glassy Ga2O3, O atom (neighbours Ga at 1.86 Å (which has 4 O), Ga at 1.88 Å (5 O), Ga at 2.00 Å (6 O); H at 2.19 Å; 2.19 Å from the defect) at an O vacancy holding two H (charge 0; as two H on metals; the missing O was bonded to 4 Ga; nearest metals Ga at 1.8 Å, Ga at 2.1 Å, Ga at 2.2 Å, Ga at 2.3 Å and Ga at 3.2 Å) by LAK ΔSCF on r2SCAN geometries (remark: not checked against measurements; a learned potential made the glass) -> O 1s XPS binding energy shift vs. the mean over O atoms in the defect-free film -0.11 eV